* Cs$_{2}$HfI$_{6}$ (caesium hafnium iodide) (#225): r2SCAN+rVV10 elastic stiffness C11 20.5 GPa, elastic stiffness C12 10.6 GPa, elastic stiffness C44 10.4 GPa
* potassium graphite (KC$_{8}$): r2SCAN meta-GGA ε″ (interband, 0.5 eV) 15, ε″ (interband, 0.75 eV) 3.5, ε″ (interband, 1 eV) 1.5, ε″ (interband, 1.25 eV) 0.85, ε″ (interband, 1.5 eV) 0.45, ε″ (interband, 2 eV) 0.24
* Rb$_{5}$Au$_{2}$OCl (#71): r2SCAN+rVV10 electron occupation of the 4p subshell per rubidium atom 6.0, barycentre of the filled part of the Rb 4p band referenced to the valence band edge E$_{v}$ -11.90 eV, electron occupation of the 5d subshell per gold atom 9.9, barycentre of the filled part of the Au 5d band referenced to the valence band edge E$_{v}$ -3.36 eV, electron occupation of the 2p subshell per oxygen atom 5.4, barycentre of the filled part of the O 2p band referenced to the valence band edge E$_{v}$ -0.78 eV
* Rb$_{2}$YPuTe$_{4}$ (#10): r2SCAN+rVV10 shortest Y–Te bond length 3.10 Å, shortest Pu–Te bond length 3.15 Å, shortest Rb–Te bond length 3.60 Å
* In$_{6}$Al$_{7}$ (#166): r2SCAN meta-GGA mean Bader atomic volume of indium 24.2 Å³, mean Bader atomic volume of aluminum 18.1 Å³
* CaTi2WO8 (C2/m): r2SCAN meta-GGA bulk modulus B 91 GPa
* LiTl2PaS4 (P2/m): r2SCAN + spin-orbit coupling spin splitting of the valence band 0.00 meV, linear-in-k valence-band spin-splitting parameter 0.00 eV Å, spin-splitting energy ΔE (CB) 0.00 meV, CB spin-splitting coefficient α 0.00 eV Å
* Hf$_{3}$Zr$_{4}$ (#176): r2SCAN meta-GGA density of states at the Fermi energy including spin-orbit interaction 0.73 per eV per atom, cohesive energy with SOC 5.77 eV/atom
* NaYP2Se6 (P-1): r2SCAN+rVV10 computed direct gap E$_{g}$^dir 2.29 eV
* Dy$_{11}$In$_{6}$Si$_{4}$ (#139): r2SCAN meta-GGA dysprosium 5d density of states at the Fermi energy per eV per dysprosium atom 0.53, indium 5s density of states at the Fermi energy per eV per indium atom 0.024, indium 5p density of states at the Fermi energy per eV per indium atom 0.43, silicon 3p density of states at the Fermi energy per eV per silicon atom 0.14
* TiMnRh$_{2}$ (#123): r2SCAN + spin-orbit coupling magnetocrystalline anisotropy constant -1.82 MJ/m³, E$_{MCA}$ -0.66 meV per magnetic atom
* CaCdSiO$_{4}$ (#62): HSE06 hybrid DFT computed band gap 4.2 eV
* Ba$_{2}$Fe$_{7}$O$_{18}$ (#2): r2SCAN+U B/G 1.92, longitudinal sound velocity 6.25 km/s, v$_{t}$ 3.46 km/s, mean sound speed 3.86 km/s, characteristic Debye temperature Θ 516 K, minimum lattice thermal conductivity 1.5 W/m·K
* CaPtGe$_{2}$ (#71): r2SCAN meta-GGA real permittivity ε′ at 633 nm 0.01, imaginary permittivity ε″ at 633 nm 16
* Rb$_{2}$KAg$_{3}$Bi$_{2}$ (#166): r2SCAN+rVV10 mean Bader atomic volume of rubidium 28.3 Å³, mean Bader atomic volume of potassium 26.3 Å³, mean Bader atomic volume of silver 28.7 Å³, mean Bader atomic volume of bismuth 48.4 Å³
* HfCoRu$_{2}$B (#123): r2SCAN meta-GGA L* 75, CIELAB red-green coordinate a* 0.00, CIE b* -4, CIELAB chroma 4
* Sc$_{4}$PdCu$_{2}$In (#166): r2SCAN meta-GGA principal EFG component V$_{zz}$ at the Pd site 2.76 ×10²¹ V/m², EFG asymmetry (Pd) 0.00, Pd quadrupolar coupling constant C$_{Q}$ (absolute value) 44.0 MHz, highest zero-field quadrupole resonance frequency of the Pd nuclei 13.2 MHz, principal EFG component V$_{zz}$ at the Cu site -0.07 ×10²¹ V/m², EFG asymmetry (Cu) 0.00
* In2GeSe4 (C2/m): r2SCAN+rVV10 mean Bader atomic volume of indium 17.0 Å³, mean Bader atomic volume of germanium 17.8 Å³, mean Bader atomic volume of selenium 30.6 Å³
* VNi$_{2}$Ir (#119): r2SCAN meta-GGA formation energy from the elements -0.3 eV/atom
* NbV$_{2}$Mo$_{6}$ (#2): r2SCAN meta-GGA electron occupation of the 4d subshell per niobium atom 4.3, DOS-weighted average of E − E$_{F}$ over occupied Nb 4d states -2.21 eV, electron occupation of the 3d subshell per vanadium atom 3.9, DOS-weighted average of E − E$_{F}$ over occupied V 3d states -1.51 eV, electron occupation of the 4d subshell per molybdenum atom 5.2, DOS-weighted average of E − E$_{F}$ over occupied Mo 4d states -2.59 eV
* Cs2UAs2S6 (C2/m): r2SCAN+rVV10 formation energy from the elements -1.0 eV/atom
* ScAl$_{8}$ (#139): r2SCAN meta-GGA real permittivity ε′ at 633 nm -32, imaginary permittivity ε″ at 633 nm 36
* AgCuS (copper silver sulfide) (#62): r2SCAN meta-GGA pressure coefficient of the band gap dE_g/dP 32.7 meV/GPa, computed volume deformation potential of the band gap a$_{V}$ -1.34 eV, computed direct band gap deformation potential ∂E$_{g}$,dir/∂ln V -1.34 eV, incompressibility K 40.9 GPa
* CsCoPO$_{4}$ (#14): r2SCAN+U electron effective mass m* 38.00 m₀